{"formula": "Cd4HgO5", "sg": "C2/m", "case": "(100) surface, 9.6 Å film", "xc": "DFT (LDA)", "remark": "doubtful: it includes the strain energy of another functional's geometry", "surface energy γ [J/m2]": 1.62}
{"formula": "Pt5Cu4(100) surface", "sg": "I4/mmm, no. 139", "case": "slab thickness = 12.1 Å", "xc": "DFT-r2SCAN", "surface energy γ [J/m2]": 1.82}
{"formula": "La2ZnSi", "sg": "P21/m", "case": "(010) surface, 8.2 Å film", "xc": "r2SCAN+SOC", "remark": "doubtful: it includes the strain energy of another functional's geometry", "surface energy γ [J/m2]": 0.99}
{"formula": "CaMg5Cu2(010) surface", "sg": "Immm, no. 71", "case": "slab thickness = 8.2 Å", "xc": "r2SCAN+rVV10", "surface energy γ [J/m2]": 0.90}